trigonal OsRe10C3N2 [P3m1] by DFT (r2SCAN) → volume 11.6 Å³ per atom
(21-32) hexagonal Au3Pt2Ba surface [P6/mmm] by DFT (r2SCAN) → surface energy 1.11 J/m²
hcp Xe [P63/mmc] by rev-vdW-DF2 → density 3.64 g/cm³, energy above competing phases -160 meV/atom; vs experimental value: Xe (fcc, Fm-3m): density 3.78 g/cm³
monoclinic TaCuTl2Te4 [C2/c] by r2SCAN+rVV10 → density 7.45 g/cm³, energy above competing phases 36 meV/atom, cohesive energy 3.67 eV/atom
monoclinic TiGeO4 [P2/c] by DFT (r2SCAN) → magnetic moment 0.00 μB per atom
tetragonal Pb2Cu2Nb3 [P4/mmm] by DFT (r2SCAN) → formation energy 0.10 eV per atom
tetragonal ZnV4Sb2 [I4/mcm] by r2SCAN+rVV10 → shear modulus 65 GPa, Young's modulus 157 GPa
(211) cubic ReNaO3 surface [Pm-3m] by DFT-PBEsol → surface energy 1.31 J/m²
WSi2O7 [P4212] by DFT (r2SCAN) → density 3.89 g/cm³, energy above competing phases 42 meV/atom, cohesive energy 6.41 eV/atom
monoclinic WNbO5 [C2/m] by r2SCAN+U → volume 13.8 Å³ per atom
rhombohedral MoScO3 [R3c] by r2SCAN+U → bulk modulus 196 GPa
(010) orthorhombic Au3CuTa8 surface [Pmmm] by DFT (r2SCAN) → surface energy 2.27 J/m²
monoclinic VTi4N5 [C2/m], H_{i} by DFT (r2SCAN) → binding energy of one added H atom -2.43 eV, volume that one added H atom takes up 4.1 Å³, change of the cell's net moment with one H atom added 0.06 μB
Rb2Sr8Te9 [R-3m] by vdW-DF-cx → magnetic moment 0.00 μB per atom
orthorhombic Pd4LaB [Pnma] by DFT (r2SCAN) → magnetic moment 0.00 μB per atom
rhombohedral V2Mn23O50 [R-3] by r2SCAN+U+rVV10 (remark: the magnetic order is undecided) → magnetic moment 0.95 μB per atom
trigonal Sb4B3N3 [P321] by DFT (r2SCAN) → density 4.41 g/cm³, energy above competing phases 26 meV/atom, cohesive energy 5.10 eV/atom
CuMgScS3 [R3m] by hybrid DFT (HSE06) → theoretical least direct gap 2.30 eV
rhombohedral GaInCs2F6 [R3] by r2SCAN+rVV10 → magnetic moment 0.00 μB per atom
monoclinic Al8Ag15B8Se32Br [P2] by r2SCANh → volume 21.9 Å³ per atom
orthorhombic Hf2Si3 [Pmma] by DFT (r2SCAN) → magnetic moment 0.00 μB per atom
type-I clathrate Au3Ba4Ge20 by r2SCAN+rVV10 → elongation of the equilibrium shape 1, flatness of the equilibrium shape 1, mean surface energy of the equilibrium shape 0.88 J/m², formation energy of a 5 nm particle -0.218 eV per atom, sphericity of the equilibrium shape 0.97, share of the equilibrium shape on {100} 3 %
ZrFeSb [F-43m] by DFT (r2SCAN) → volume 19.6 Å³ per atom
triclinic Sn(AsO4)(OH)·H2O [P-1] by DFT (r2SCAN) → density 3.81 g/cm³, energy above competing phases 19 meV/atom, cohesive energy 4.08 eV/atom